DFT results

We ran r2SCAN meta-GGA on an O atom (bonded to 2 Ga and 1 Zn; 3.16 Å from the defect) at interstitial H (charge -1; as H on metal; nearest metals Zn at 1.7 Å, Zn at 1.8 Å, Zn at 2.9 Å, In at 3.0 Å and Ga at 3.6 Å) in reduced-density amorphous InGaZnO4 (ρ = 5.24 g cm⁻³) (remark: such values missed their lab check; a learned potential made the glass; usually not the lowest form at this charge; includes a lasting rearrangement of the glass) and found that its ¹⁷O quadrupole coupling C_Q (eQV_zz/h) is 5.32 MHz and its asymmetry parameter of the nuclear quadrupole interaction is 0.45.